Calculated properties

| formula | symmetry | system | method | result |
|---|---|---|---|---|
| trigonal ClI<sub>3</sub>Pb<sub>2</sub> | P-3m1, No. 164 | - | r2SCAN+rVV10 | magnitude of C<sub>Q</sub>(Cl) 6.36 MHz; highest NQR transition frequency for Cl 3.18 MHz |
| tetragonal Co<sub>6</sub>MoV | P4/mmm, No. 123 | - | r²SCAN | σ<sub>abs</sub>/V for a small spherical nanoparticle in water at λ = 400–700 nm 6.6 μm²/μm³; σ<sub>abs</sub>/V for a small spherical nanoparticle in water at λ = 700–1350 nm 1.9 μm²/μm³ |
| UZnCsTe3 | No. 63 | - | r2SCAN+rVV10 shifted to the HSE06 gap | computed absorption onset energy minus bandgap 0.00 eV; direct optical absorption onset E<sub>onset</sub> at 10 μm⁻¹ 2.12 eV; α at 589 nm (direct transitions only) 9.3 per μm; ideal solar cell efficiency η (thickness L = 0.5 μm, direct absorption) 32.7 % |
| Ni2RhIr | I-4m2 | 193Ir Mössbauer spectrum | r²SCAN | Ir Mössbauer isomer shift with respect to iridium metal 0.85 mm/s |
| AgNiAuF6 | P-31c | - | r2SCAN+U | m<sub>e</sub>* (DOS) 15 mₑ; effective density of states for electrons at T = 300 K 1.4e+21 cm⁻³; E(next same-spin CB) − E(lowest CB) 0.11 eV; hole effective mass m<sub>p</sub>* 6.9 mₑ; hole DOS effective mass 12 mₑ; effective DOS N<sub>v</sub> (T = 300 K) 1.1e+21 cm⁻³ |
| rhombohedral InCmSe<sub>2</sub> | R-3m, No. 166 | - | r2SCAN+rVV10 shifted to the HSE06 gap | refractive index in the long-wavelength limit 2.99; electronic part of the relative permittivity (ε<sub>el</sub>) 8.95; n at 589 nm 3.55; static electronic birefringence 0.082; optical anisotropy Δn (589 nm) 0.168; direct optical absorption onset E<sub>onset</sub> at 1 μm⁻¹ 2.02 eV |
| hexagonal InRhSm | P-62m, No. 189 | - | r²SCAN | resistivity–mean free path product along the worst axis 25.1 ×10⁻¹⁶ Ω m² |
| Sc4SnSbN2 | P-6m2 | - | r²SCAN | resistivity–mean free path product along the worst axis 36.8 ×10⁻¹⁶ Ω m² |
| Y3Zn3Al8 | Immm | - | r²SCAN | λ at the reflectance dip 670 nm; reflectance at the dip 60 % |
| monoclinic InSeTe | P2<sub>1</sub>/c, No. 14 | - | r2SCAN+rVV10 | electron band mass 0.32 mₑ |
| monoclinic AsNb<sub>2</sub>Ru<sub>2</sub>Sb | Pm, No. 6 | - | r²SCAN | Bader partial charge averaged over Nb sites 1.29 e; Bader partial charge averaged over Ru sites -0.94 e; Bader partial charge averaged over Sb sites -0.15 e; Bader partial charge averaged over As sites -0.55 e |
| orthorhombic Ga<sub>3</sub>Ni<sub>2</sub>Y | Cmcm, No. 63 | - | r²SCAN | gallium 4p occupation number per atom 2.4; E<sub>F</sub>-referenced center of mass of the occupied Ga 4p partial DOS -3.73 eV |
| tetragonal IrRh<sub>4</sub>V<sub>5</sub> | P4/mmm, No. 123 | - | r²SCAN | mean interband ε″ (800–2500 nm) 28 |
| rhombohedral O<sub>24</sub>P<sub>6</sub>Sb<sub>3</sub>W | R3, No. 146 | - | r2SCAN+U | avg. Bader vol. (W) 8.5 Å³; avg. Bader vol. (Sb) 12.1 Å³; avg. Bader vol. (P) 2.9 Å³; avg. Bader vol. (O) 16.5 Å³ |
| monoclinic CTa<sub>4</sub>Te<sub>5</sub> | C2/m, No. 12 | - | r²SCAN | ε<sub>1</sub> at 633 nm 7.9; absorptive part ε<sub>2</sub> of the complex permittivity for 633 nm light 12 |
| tetragonal Fe<sub>2</sub>Sn<sub>3</sub> | P-4c2, No. 116 | - | r²SCAN | resistivity–mean free path product along the worst axis 391 ×10⁻¹⁶ Ω m²; spin polarization of the current 4 % |